First-principles data

Q: What does HISS give for the (10-11) surface of rhombohedral Ti3In2 [R-3m, #166] (t_film = 7.8 Å) (remark: doubtful)?
A: The WF is 4.25 eV.

Q: What does DFT (r2SCAN) give for the (11-20) surface of rhombohedral CoCu6Al [R-3m, #166] (t_film = 8.0 Å)?
A: The WF is 4.82 eV.